Simulation summary

Task: estimate the r²SCAN result for the (131) surface of LaPdSi2 (space group Cmcm).
Answer: WF 3.69 eV

Task: estimate the r²SCAN+U result for MgV2(AsO4)2F2 (space group P1).
Answer: formation energy -2.26 eV atom⁻¹